First-principles data

[r2SCAN+SOC] alpha-tantalum hemicarbide, tantalum-site zinc (Zn_Ta), 1 in 18: density of states within about 0.4 eV of the Fermi level = 0.259 states/eV per atom
[MS-B86bl] In2AgAuAs4 (No. 2): computed band gap = 0.0 eV